Calculated properties

NbRhCo4 in No. 216 | WC | mean density of states in a window of roughly ±0.2 eV centred on EF 1.629 states/eV per atom | spin polarisation in the vicinity of the Fermi level -60.42 % | maximum site-projected spin moment 1.335 μB
PtGeSi in P4/nmm | PBEsol | mean density of states in a window of roughly ±0.2 eV centred on EF 0.366 states/eV per atom | G_Hill 15.64 GPa | isotropic Young's modulus in the Voigt–Reuss–Hill (VRH) scheme 45.28 GPa | elastic stiffness constant C11 171.0 GPa | elastic stiffness constant C12 131.6 GPa | elastic stiffness constant C13 129.7 GPa
cubic TiAl3 | LAK | mean density of states in a window of roughly ±0.2 eV centred on EF 0.544 states/eV per atom | mean magnitude of the group velocity on the Fermi surface 5.510 10⁵ m/s | ΔE (vs. I4/mmm phase) 22.30 meV per atom
HfV2N in P4/nmm | LDA | mean density of states in a window of roughly ±0.2 eV centred on EF 0.908 states/eV per atom
TiMoRu6 in No. 123 | BLYP | mean density of states in a window of roughly ±0.2 eV centred on EF 1.153 states/eV per atom
Fe2AlSi2 in No. 164 | r²SCAN+rVV10 | mean density of states in a window of roughly ±0.2 eV centred on EF 0.849 states/eV per atom
Ta3ZrC4 in P-6m2 | HSE12+SOC | mean density of states in a window of roughly ±0.2 eV centred on EF 0.251 states/eV per atom
PtAu in No. 166, keeping the PtPd lattice | HSE03 | mean density of states in a window of roughly ±0.2 eV centred on EF 0.378 states/eV per atom | mean magnitude of the group velocity on the Fermi surface 9.370 10⁵ m/s
HfCuAl in No. 129 | AM05 | mean density of states in a window of roughly ±0.2 eV centred on EF 0.658 states/eV per atom
BAl3N2P2 in No. 156 | PBEsol | mean density of states in a window of roughly ±0.2 eV centred on EF 0.131 states/eV per atom
AuPt2Zn in No. 123 | r²SCAN+SOC | mean density of states in a window of roughly ±0.2 eV centred on EF 0.628 states/eV per atom
hexagonal YSi2, uniaxial strain ∥ [0001]: -0.8% | PBEsol | mean density of states in a window of roughly ±0.2 eV centred on EF 0.579 states/eV per atom | mean magnitude of the group velocity on the Fermi surface 6.929 10⁵ m/s | E_strained − E_unstrained 0.406 meV per atom | σ (uniaxial, tension positive) -1.014 GPa
TaNi2Cu in P4/mmm | r2SCAN | mean density of states in a window of roughly ±0.2 eV centred on EF 0.964 states/eV per atom | mean magnitude of the group velocity on the Fermi surface 2.512 10⁵ m/s | polarization-averaged intraband plasma energy 4.418 eV | intraband plasma energy for polarisation parallel to the basal plane 4.470 eV | Drude plasma frequency for light polarized along c 4.311 eV | ⟨ρλ⟩ (orientational average) 9.038 10⁻¹⁶ Ω m²
CdZnPb2As4 in I-4, on the lattice of MgZnPb2As4 | HSE06 | mean density of states in a window of roughly ±0.2 eV centred on EF 0.014 states/eV per atom
MnCo2Pb3 in No. 65 | PBEsol | mean density of states in a window of roughly ±0.2 eV centred on EF 0.794 states/eV per atom | spin polarisation in the vicinity of the Fermi level 2.20 % | G_Hill 43.54 GPa | isotropic Young's modulus in the Voigt–Reuss–Hill (VRH) scheme 113.7 GPa | maximum site-projected spin moment 3.061 μB | Poisson's ratio from the Hill-averaged bulk and shear moduli 0.305
Mo2WAl in No. 123 | MS2 | mean density of states in a window of roughly ±0.2 eV centred on EF 0.894 states/eV per atom | mean magnitude of the group velocity on the Fermi surface 3.323 10⁵ m/s